DFT results

Compound & Case & Theory & Remark & Result \\
\hline
gas-phase dissociative ionization e⁻ + SiH3(nPr) → SiH3⁺ + nPr + 2 e⁻ & - & r2SCAN-D4//ωB97X-D3(BJ) & not checked against measurements & thermochemical threshold energy at 0 K 11.60 eV \\
hydroxylated α-Al$_{2}$O$_{3}$(0001) termination with 15.3 μ-OH/nm² & surface O atom (bonded to H and 2 Al, and to Hf of the adsorbate; donating 2 H bonds to O; level with the adsorbate-free surface's top heavy atom) beside the adsorbed product of the step O-Hf(NEtMe)3* + H2O → O-Hf(NEtMe)2(OH)* + HNEtMe (earlier: Hf(NEtMe)4 binds at O-H and loses NEtMe as HNEtMe), surface coverage 0.73 nm⁻² & r2SCAN on r2SCAN+rVV10 geometries & the product may have lower forms & Bader charge of O (ground state) -1.51 e; Bader charge of O (with the core hole, counting its charge) -0.93 e \\